First-principles data

Crystal, Symmetry, System, Theory, "Near-Fermi-level density of states (DOS, window half-width ≈ 0.2 eV) [states/eV per atom]", Mean Fermi velocity ⟨vF⟩ [10⁵ m/s]
TiTaN, "P3m1, #156", on the lattice of TiWN, DFT (r2SCAN), 0.237, 4.440